InGaZnO4 in the amorphous phase, Zn atom (bonded to 4 O; 3.76 Å from the defect) at an O vacancy (charge 0; the missing O was bonded to 1 In and 3 Zn; nearest metals Zn at 1.7 Å, Zn at 1.9 Å, In at 2.0 Å, Zn at 2.5 Å and Ga at 3.5 Å) by LAK on r2SCAN geometries (remark: such values missed their lab check; a learned potential made the glass; it may ionize in a larger cell) → QCC C_Q for Zn-67 17.5 MHz
non-crystalline HfO2 carrying 6.7 OH per nm² of surface, C atom (bonded to 3 H and C; one of 3 alike) of intact adsorbed GaEt3, coverage 0.84 per nm² by HSE06 ΔSCF on r2SCAN+rVV10 geometries (remark: not checked against measurements; one small patch, and a learned potential made the glass) → carbon 1s core-electron binding energy shift (ΔCEBE) relative to the C site bonded to 3 H and one C in gaseous Ga(C2H5)3 -1.50 eV
Rh-In compound RhIn3 (space group P42/mnm, no. 136), r2SCAN structure by hybrid DFT (HSE06) → average Fermi velocity 6.73 ×10⁵ m/s
aqueous reaction H3PO4 + Si(OSiH3)3(OP(O)(OH)2) → Si(OSiH3)2(OP(O)(OH)2)2 + SiH3(OH), undissociated molecules at 1 mol/L in pure water, no explicit solvent by ωB97M-V/SMD//B3LYP-D4 (remark: checked against only a few measurements) → Gibbs free energy of reaction at 25 °C -2.9 kJ mol⁻¹, electronic energy change of the reaction -11.9 kJ mol⁻¹
bulk InP (F-43m) in which 1.56% of the indium sites are occupied by cadmium (impurity density 3.1×10²⁰ cm⁻³), periodic array of neutral dopants, at the undoped r2SCAN+rVV10 lattice, no spin-orbit coupling by TASK on r2SCAN geometries (remark: not checked against measurements) → shift of the valence band maximum on doping, referenced to the host atomic cores 0.058 eV, band-unfolding weight of the VBM state 95 %, VBM weight on Cd 1.8 %, change in CBM energy due to doping, with the host atom cores as reference 0.030 eV, conduction-band-edge spectral weight after doping 99 %, atom-projected weight of Cd at the conduction band edge EC 0.3 %
c-CH2CH2CH2CH2CH2CH adsorbed on the Si-terminated h-MoSi2(10-11) surface by rev-vdW-DF2 (remark: this method missed its lab check) → formation energy relative to CH4(g) and H2(g) 3.51 eV
oxygen vacancy near the interface of nitridation-treated SiO2 on the polar surfaces of 4H-SiC, 3.4 Å into the amorphous SiO2 from interface 2, the C face, (000-1), of 4H-SiC against nitrided SiO2, at a site bonded to 2 Si by DFT (r2SCAN) (remark: one site in one model; shallow levels aren't counted) → most stable charge state from the VBM to the CBM of 4H-SiC 0.00 e
Ca-Rh-Sn compound CaRhSn2 (space group Cmcm, no. 63), r2SCAN structure, axes a < c < b by r2SCAN + spin-orbit coupling + Boltzmann transport with a constant mean free path (remark: the same calculation in r2SCAN missed its lab check; a component's sign depends on the scattering that is assumed) → low-field ordinary Hall constant at 295 K for a field applied along the a direction (positive if hole-like) -1.11 ×10⁻¹⁰ m³/C, 295 K ordinary Hall coeff. (low field, B along b, − for electrons, + for holes) 6.42 ×10⁻¹⁰ m³/C, low-field ordinary Hall coefficient RH at 295 K for B ∥ c 2.62 ×10⁻¹⁰ m³/C, directional mean of the ordinary Hall coefficient for ωcτ ≪ 1 at 295 K (RH < 0 for electrons) 2.65 ×10⁻¹⁰ m³/C
the reaction CoH(PF3)* → CoH* + PF3* on Co/Si-terminated CoSi(100) by harmonic transition-state theory on rev-vdW-DF2 (remark: this method missed its lab check on barriers; no saddle, as the path falls straight to the products) → lg(k_fwd/s⁻¹) at 200 °C 12.0, lg(k_fwd/s⁻¹) at 300 °C 12.0, lg(k_fwd/s⁻¹) at 400 °C 12.0, log10 of the reverse reaction rate per site in s⁻¹ at unit coverages and 300 °C 12.3
ring opening of adsorbed cyclo[C(C)CCHCHCH] to adsorbed CHCHCHC(C)C on the mixed Ni/Si-terminated NiSi(111) surface by rev-vdW-DF2 (remark: this method missed its lab check; the surface itself rearranges) → activation barrier relative to the adsorbed reactant 1.81 eV
low quartz (silica), fluorine–arsenic complex (FO–AsSi), charge -1, spin 1/2, about C1 symmetry, nucleus: O with 2 Si at 1.60 to 1.61 Å, 3.45 Å from the atom with the most spin by DD-PBE0 on HSE06 geometries (remark: this charge is never the stable one) → ¹⁷O isotropic hyperfine coupling constant -8.46 MHz, anisotropic ¹⁷O hyperfine coupling constant b (A∥ = a + 2b) -0.91 MHz, e²qQ/h for ¹⁷O -5.44 MHz, Voronoi spin population of the atom 0.018 electrons
wurtzite AlN with Ca on 16.7% of the cation sites and Si on 16.7% of the cation sites, (0001) film at -3% biaxial strain, one quasi-random Al32Ca8Si8N48 cell, single domain by r2SCAN+rVV10 (remark: functionals disagree widely) → e33^clamped-ion -0.58 C/m2, internal-strain contribution to the piezoelectric constant e33 1.05 C/m2
Er-substituted wurtzite AlN (41.7% cation-site substitution), stress-free, one quasi-random Al28Er20N48 cell, single domain by hybrid DFT (HSE06) (remark: the same calculation in r2SCAN+rVV10 missed its lab check) → piezoelectric strain constant d33 23.8 pm/V, piezoelectric strain constant d31 -10.1 pm/V, piezoelectric strain constant d15 -4.3 pm/V, clamped-film piezoelectric coefficient d33,f along c 11.26 pm/V
octafluorocyclobutane adsorbed on Si0.5Ge0.5(100)-(2×1), with one Cl on each dimer atom, coverage 0.82 per nm², intact by r2SCAN+rVV10 (remark: one random arrangement of the alloy) → net Bader charge of the adsorbate -0.02 e, VL shift upon adsorption 0.02 eV
aqueous reaction Si(NH2)3(N(SiH3)2) + H3PO4 → Si(NH2)3(OP(O)(OH)2) + SiH3(NHSiH3), undissociated molecules at 1 mol/L in pure water, no explicit solvent by DLPNO-CCSD(T)/CBS//B3LYP-D4 plus ωB97M-V/SMD solvation (remark: checked against only a few measurements) → Gibbs free energy of reaction at 25 °C -74.6 kJ mol⁻¹
amorphous multicomponent oxide with In, Ga and Zn cations in a mole ratio of 4:2:3, Ga atom (bonded to 4 O; to 5 O without the defect; 2.40 Å from the defect) at an O vacancy (charge +2; the missing O was bonded to 1 In, 2 Ga and 1 Zn; nearest metals In at 2.2 Å, Ga at 2.2 Å, Ga at 2.4 Å, Zn at 3.1 Å and Ga at 3.2 Å) by DFT (r2SCAN) (remark: not checked against measurements; a learned potential made the glass; the structure isn't a minimum in HSE06; without the cell's charged background, about 0.2 eV higher per unit of positive charge; with the core hole its sign may differ) → ΔEB(Ga 1s, initial state) with respect to the pristine-film Ga average 0.38 eV, initial-state contribution to the Ga 1s binding energy shift, referenced to the same atom with no defect present 0.18 eV
reaction RuCl4(g) + e⁻ → RuCl3⁺(g) + Cl(g) + 2e⁻ by B2GP-PLYP-D3(BJ)//ωB97X-D3(BJ) (remark: not checked against measurements; a ground state's spin is unsure) → thermochemical reaction threshold ΔE(0 K) 11.91 eV
single Rh adatom at an A-type step on Rh(111) with Ni in every other edge site by r2SCAN+rVV10 (remark: this method missed its lab check on metal adatoms; the slab's magnetism may be an artefact; the added element's arrangement is assumed) → energy change on adsorbing a free atom at the step's foot (negative if bound) -5.402 eV
the reaction ZnF* → Zn* + F* on W(110) by rev-vdW-DF2 (remark: this method puts whole depositions too far uphill) → reaction energy with each species adsorbed separately -0.27 eV
aqueous equilibrium [Cu(H2O)4]⁺ + C6H6NO6³⁻ ⇌ [Cu(C6H6NO6)(H2O)]²⁻ + 3 H2O, ligand, in any protonation state: nitrilotriacetate by PBE0-D3(BJ)/SMD//B3LYP-D4 with 12 explicit outer waters (remark: the same calculation in ωB97M-V/SMD missed its lab check; the method's mean absolute error on like measurements is 2.2 log units) → log10 of the stability constant at 25 °C 11.4
NiSi2 (space group Fm-3m), Nb on Ni's site by DFT-PBEsol (remark: not checked against measurements) → relaxation volume 13.2 Å^3, solute local moment 0.0 μ_B, ΔM_tot (defective minus pristine cell) 0.0 μ_B, strain derivative of the formation energy under tensile biaxial strain in the (001) plane -76 meV/%, strain derivative of the defect formation energy under uniaxial tension along [100] -22 meV/%
bond scission of adsorbed SiSiSi that gives Si2* and Si* on ruthenium (10-15) by rev-vdW-DF2 (remark: the barrier may be too low, as DFT didn't follow the whole path) → d(Si–Si) at the saddle point for the bond being cleaved 4.50 Å, ν_imag of the transition state (magnitude, slab frozen) 27 cm^-1, q_Bader(ads) at the TS 0.84 e, zero-point energy correction to the forward activation energy -0.01 eV
clean (001)-oriented C54 TiSi2 surface, C atom (bonded to H, C and N) of intact adsorbed pyrrole, coverage 0.64 per nm² by r2SCAN on r2SCAN+rVV10 geometries (remark: the thin slab distorts; the surface is metastable, as it has a lower form) → atoms-in-molecules (AIM) charge on C in the ground state 0.20 e, Q_Bader of C (final state, incl. core-hole charge) -0.90 e, increase in the adsorbate's Bader electron population with the core hole (an overestimate of the charge transfer) 0.66
pristine (100) surface of TiN, reaction [C4H9S]* + Mo(PhEt)2 → [C4H9S]Mo(PhEt)* + PhEt (Mo(PhEt)2 = bis(ethylbenzene)molybdenum) at a full inhibitor layer of butanethiol (bound by BuSH → C4H9S* + ½ H2; 5.6 per nm²), 1.78 nm² cell by rev-vdW-DF2//r2SCAN+rVV10 (remark: not checked against measurements; from a constrained structure, not a true saddle; its electronic state is in doubt; the reference layer relaxed to a lower form) → activation energy from the adsorbed state 6.52 eV